Calculated properties

hydroxylated α-Al2O3(0001), with 15.3 bridging OH per nm², reacted NH (turned into NH2 (with H from the slab, on O)), coverage 0.73 per nm² by r²SCAN on r²SCAN+rVV10 geometries (remark: other products may be lower) => adsorbate-induced VL shift vs. the surface before adsorption 0.10 eV
vapor-phase Hf(SiH3)4 splitting into neutral Hf(SiH3)3 and SiH3 fragments by CCSD(T)//ωB97X-D3(BJ) (remark: not checked against measurements) => bond dissociation energy (BDE) at 0 K 2.62 eV
loss of one F atom from adsorbed SiF2N(CH3)2 to the surface, forming SiFN(CH3)2* and F*, on Si-terminated TiSi2 (C54) (111) by rev-vdW-DF2 (remark: not checked against measurements) => reaction energy for separately adsorbed reactants and products 0.81 eV
amorphous multicomponent oxide with In, Ga and Zn cations in a mole ratio of 1:3:2, O atom (bonded to 1 In, 1 Ga and 1 Zn; 3.52 Å from the defect) at interstitial H (charge -1; as a hydroxyl; nearest metals Ga at 2.4 Å, Ga at 2.5 Å, Zn at 2.6 Å, Zn at 2.7 Å and In at 2.8 Å) by r2SCAN meta-GGA (remark: such values missed their lab check; a learned potential made the glass; metals trap two of the electrons, and in HSE06 such forms are almost never as stable as charge +1) => ¹⁷O QCC (C_Q) 4.27 MHz, electric field gradient asymmetry parameter 0.62
β-Si3N4 (P63/m), Se_N center, ground-state structure at each charge state q by HSE06 hybrid DFT (remark: not checked against measurements) => ΔEf (q = -3, EF = E_VBM) at a hydrostatic volume change ΔV/V0 = -1.5% 78 meV, ΔEf (q = -3, EF = E_VBM) at a hydrostatic volume change ΔV/V0 = +1.5% -96 meV, E_form(ε_biax = -2%) − E_form(ε_biax = 0), (001) plane, q = -3, EF = EV -343 meV, E_form(ε_biax = +2%) − E_form(ε_biax = 0), (001) plane, q = -3, EF = EV 254 meV, E_form(ε = -1%) − E_form(ε = 0), uniaxial σ ∥ [100], q = -3, EF = EV, lowest-energy orientation -92 meV, E_form(ε = +1%) − E_form(ε = 0), uniaxial σ ∥ [100], q = -3, EF = EV, lowest-energy orientation -8 meV
reaction Mo((CH3)3CN)2(N(CH3)2)2(g) + 2 SiCl4(g) + 5 H2(g) → MoSi2(s) + 2 CH3C(CH2)CH3(g) + 2 CH3NCH2(g) + 8 HCl(g) + 2 NH3(g) by RPBE//rev-vdW-DF2 (remark: this method missed its lab check, putting depositions too far uphill) => electronic contribution to the reaction energy 5.11 eV, thermodynamic driving force as ΔG of reaction at 200 °C, each gas at 1 bar 0.27 eV, thermodynamic driving force as ΔG of reaction at 300 °C, each gas at 1 bar -0.71 eV, thermodynamic driving force as ΔG of reaction at 400 °C, each gas at 1 bar -1.68 eV
Si(CH3)2(ads) → SiCH3(ads) + CH3(ads) on Mo(110) by RPBE//rev-vdW-DF2 => forward barrier Ea,fwd, referenced to the adsorbed reactant 0.28 eV
α-SiO2(0001) (quartz) bearing 9.7 geminal Si-OH groups per nm², ordered monolayer of the aminosilane C22H49NSi (O-H* + R-SiMe2(NMe2) → O-SiMe2R* + HNMe2, R = octadecyl), molecules packed at 3.25 per nm², 2 to a cell by rev-vdW-DF2 (remark: this kind of calculation missed its lab check) => monolayer thickness (top atom of the uncoated surface to top atom of the molecules, excluding H) 16.2 Å
w-AlN, B_N center, charge state -2, free-carrier scattering neglected, defect concentration 1 × 10²⁰ cm⁻³, directionally averaged by PBEsol (partly with r²SCAN force constants) + T-matrix and Boltzmann transport (remark: the same calculation in r2SCAN missed its lab check on dopants that give free carriers; the change in the bonds probably reaches beyond the atoms calculated) => κ_lat at 300 K with the defects modeled as pure mass disorder 310 W m⁻¹ K⁻¹
bilayer-stepped 4H-SiC(000-1), otherwise H-saturated, reaction PH3(g) → PH2* + H* (dissociative adsorption; PH2 goes to the Si atom and H to the C atom) at an atom of a step's edge and the lower terrace's nearest (bare Si and bare C), lateral cell area of 2.62 nm² by HSE06-D3(BJ)//r²SCAN+rVV10 (remark: r2SCAN+rVV10 missed its lab check on barriers) => energy barrier measured from the adsorbed state 0.21 eV, apparent barrier referenced to separated reactants -1.46 eV, backward reaction barrier 2.53 eV
perovskite-type BaTiO3 in which zirconium replaces 4 of the titanium atoms in 8 formula units, one quasi-random cell, stress-free, space group Cc, pseudocubic axes a ≤ b ≤ c, single domain at 0 K and fixed strain by DFT-LDA (remark: the same calculation in r2SCAN+rVV10 missed its lab check; the cell is polar, so this may be a frozen ferroelectric's response) => large-signal permittivity along c over ±1 MV/cm 76.9, ΔPc at 1 MV/cm (E ∥ c, stiffer sense) 5.75 μC/cm², stored energy per unit volume at 1 MV/cm applied along c in the stiffer sense 2.62 J/cm³, induced polarization at 1 MV/cm in the softer direction along the c axis 7.69 μC/cm², stored energy density W at E = 1 MV/cm (E ∥ c, softer sense) 3.74 J/cm³
gas-phase reaction AlH2Cp → AlH + CpH by r²SCAN+rVV10//PBE0-D3(BJ) (remark: the same calculation in ωB97M-V missed its lab check) => enthalpy of reaction at 298 K 231.2 kJ/mol
a-InGaZnO4 (6.9 OH/nm²), reaction HfCl4 → HfCl3* + Cl* at a full inhibitor layer of aniline (bound by aniline + OH* → C6H6N* + H2O; 4.3 per nm²), 1.16 nm² supercell, gas pressure 10 Pa by transition-state theory on rev-vdW-DF2//r²SCAN+rVV10 (remark: not checked against measurements; an unconfirmed saddle; one patch of a glass that a learned potential made; the product can fall back, so it assumes a further step that takes 1 s; the slab has a lower form; with estimated vibrations) => log₁₀ of the net reaction rate per surface site (s⁻¹) at 150 °C, side reactions ignored -20.5, log₁₀ of the net reaction rate per surface site (s⁻¹) at 250 °C, side reactions ignored -19.3, log₁₀ of the net reaction rate per surface site (s⁻¹) at 350 °C, side reactions ignored -18.4
SiF4 on the Ru/Si-terminated CsCl-type RuSi(110) surface by r²SCAN+rVV10//rev-vdW-DF2 (remark: the same calculation in rev-vdW-DF2 missed its lab check) => surface binding energy of the adsorbate, Eb (negative if bound) -0.27 eV, energy of formation from HF(g), SiH4(g) and H2(g) -5.81 eV
θ-CuAl2 (I4/mcm), Rh on Al's site by r2SCAN meta-GGA (remark: not checked against measurements) => trace of the relaxation volume tensor -4.9 Å3, formation energy sensitivity to equibiaxial tensile strain in the (001) plane, ∂E_form/∂ε -44 meV/%, formation energy change per unit tensile strain under [100] uniaxial stress -14 meV/%
wurtzite AlN with Mg on 12.5% of the cation sites and Zr on 12.5% of the cation sites, stress-free, one quasi-random Al36Mg6Zr6N48 cell, uniform polarization reversal through the layered hexagonal structure by r2SCAN meta-GGA (remark: the same calculation in r2SCAN+rVV10 missed its lab check; real films switch at far lower fields) => forward intrinsic coercive field (maximum-slope estimate from the switching path) 18.2 MV/cm, Ec,int from the path's maximum slope, backward direction 18.4 MV/cm
NH3-assisted hydrolysis of the Si-Br bond of Si(SiH3)3-Br (cluster model of halogen-etched Si) in water, direct reaction in 1 M etchant without forming an adduct, 3 extra explicit solvent waters by ωB97M-V/SMD//B3LYP-D4 (remark: this method missed its lab check; rough, as its top isn't a saddle) => Gibbs energy of activation at 25 °C taken as the largest increase from the reactants or any preceding minimum 29.7 kJ/mol, log₁₀(k_TST/s⁻¹) per bond (25 °C, [etchant] = 1 M) 7.6, log10 of the dilute-limit bimolecular TST rate constant per bond in M⁻¹ s⁻¹ at 25 °C 7.6
Cl atom elimination from TaCl3(NH2) upon gas-phase electron capture to leave the TaCl2(NH2)⁻ anion by r²SCAN-D4//ωB97X-D3(BJ) (remark: not checked against measurements; a ground state's spin is unsure) => thermochemical threshold at 0 K 3.78 eV
free-standing (001) slab of polar orthorhombic (Pca21) ZrO2 with 6 cation layers, polar c direction, each 53 Å² 1×2 cell carrying 2 OH⁻ on its positive polar surface and as many H⁺ on its negative one, with 1 Ti in place of Zr in the outermost cation plane on the positive side by PBEsol on r²SCAN+rVV10 geometries (remark: not checked against measurements) => energy to dissolve rutile TiO2 in the host and precipitate monoclinic ZrO2 -0.653 eV per Ti
fluorinated wurtzite ZnO(10-10), with 11.9 F per nm², reaction Zn* + 2 F* + Ga(NMe2)3(g) → Zn vacancy + ZnF(NMe2)(g) + GaF(NMe2)2(g) at a top Zn atom (originally bonded to 4 F and 1 O), 1.34 nm² cell by HSE06-D3(BJ)//r²SCAN+rVV10 (remark: r2SCAN+rVV10 missed its lab check on which materials etch; the surface is metastable, as it has a lower form) => net reaction energy per atom removed 2.46 eV
the (11-24)[1-100] symmetric tilt grain boundary in hcp Zr by r2SCAN meta-GGA (remark: r2SCAN puts another bulk phase lower; a lower structure may exist; may depend on the cell's size; the boundary is a wide layer) => radius of the largest interstitial hole, to the nearest nucleus 2.27 Å
amorphous Ga2O3, O atom (neighbours Ga at 1.88 Å (which has 5 O), Ga at 1.92 Å (5 O), Ga at 1.96 Å (5 O)), defect-free, quenched sample 4, 1 eV broadening, energy scale calibrated to ZnO's measured peak by r²SCAN with half a core hole (remark: not checked against measurements; a learned potential made the glass) => oxygen K-edge photoabsorption cross section at peak 1 of 3 1.26 Mb, O K-edge XAS intensity at the top of peak 2 of 3 (as a cross section) 0.76 Mb, O K-edge XANES peak cross-section (peak 3 of 3) 0.96 Mb
amorphous In-Ga-Zn oxide (In:Ga:Zn = 2:2:1), O atom (bonded to 1 In and 2 Ga at 1.82 to 2.05 Å), defect-free, quenched sample 3 by HSE06 on r²SCAN geometries (remark: such values missed their lab check; a learned potential made the glass) => ¹⁷O QCC (C_Q) 5.48 MHz
the reaction CH3OH* → CH3* + OH* on Si-terminated Mo3Si(110) by harmonic transition-state theory on r²SCAN+rVV10//rev-vdW-DF2 (remark: the same calculation in rev-vdW-DF2 missed its lab check on barriers) => log10(kf/s⁻¹) at 200 °C -2.4, log10(kf/s⁻¹) at 300 °C 0.4, log10(kf/s⁻¹) at 400 °C 2.3, log10 of the reverse rate constant in s⁻¹ at 300 °C, per site at unit coverages -11.1, log₁₀ of the surface reaction probability per collision from the gas phase at 300 °C -9.2